Calculated properties

* Ni2Si (dinickel silicide) [Pnma]: r²SCAN average Bader atomic charge, Ni -0.29 e, average Bader atomic charge, Si 0.57 e
* the gas-phase dissociation SiH(CF3) → Si(CF3) + H: CCSD(T)//ωB97X-D3(BJ) (remark: not checked against measurements) BDE(0 K) 3.27 eV
* amorphous oxide of Ga and Zn in the atomic ratio 1:1, O atom (neighbours Ga at 1.87 Å (which has 5 O), Zn at 1.92 Å (4 O), Zn at 1.95 Å (4 O); 5.95 Å from the defect) at an O vacancy holding one H (charge 0; as H on metal; the missing O was bonded to 2 Ga and 1 Zn; nearest metals Zn at 1.8 Å, Ga at 1.9 Å, Zn at 2.5 Å, Ga at 2.8 Å and Ga at 3.3 Å): r²SCAN (remark: a learned potential made the glass; this form is never the stable one in HSE06) site-projected s spin magnetisation (PAW sphere) 0.009 electrons, p-electron spin moment of the atom within its PAW sphere 0.063 electrons
* reaction CuCl* → Cu* + Cl* on Al-terminated θ-CuAl2(001) precovered with 4.1 CH3 per nm², supercell area of 1.46 nm²: harmonic transition-state theory on rev-vdW-DF2 (remark: this method missed its lab check on clean surfaces' barriers; the surface itself rearranges; no saddle, as the path falls straight to the products) log10 of the reactive sticking probability at 300 °C, assuming no blocking by the layer 0.0
* amorphous mixed oxide of indium, gallium and zinc in the atomic proportions 1:1:4, O atom (neighbours Zn at 1.97 Å (which has 4 O), Zn at 1.99 Å (4 O), Zn at 2.01 Å (4 O), Zn at 2.03 Å (4 O)), melt-quench model no. 3, without defects, 1 eV smearing, energy calibration from the experimental ZnO peak position: r2SCAN with a full core hole (remark: such values missed their lab check; a learned potential made the glass) E_onset (O K-edge, σ = 0.25 Mb) 531.98 eV, centroid energy of the O K-edge absorption spectrum between 528 and 548 eV 538.55 eV, energy position of peak 1 of 2 in the O K-edge X-ray absorption near-edge structure 537.1 eV, O K-edge photoabsorption peak location (no. 2 of 2) 545.4 eV
* initially bare amorphous InGaZnO4, after replacing 1.7 O per nm² by S, 1.16 nm² cell: r2SCAN+rVV10 (remark: from a provisional projection; one patch of a glass that a learned potential made) mean ICOHP for S-Ga pairs where the added S binds to 2 Ga -6.35 eV, ICOBI bond index of the S–Ga bonds, averaged over added S with Ga coordination number 2 0.97
* BBB on Si-terminated tetragonal WSi2(112): r2SCAN+rVV10//rev-vdW-DF2 (remark: the same calculation in rev-vdW-DF2 missed its lab check) formation energy relative to BH3(g) and H2(g) -1.92 eV
* Si-doped monoclinic ZrO2 (P21/c) with 6.25% of cation sites substituted, cell and ions relaxed to zero stress, single Zr30Si2O64 SQS cell: GGA-PBEsol (remark: not checked against measurements) ε_∞ (mean) 5.17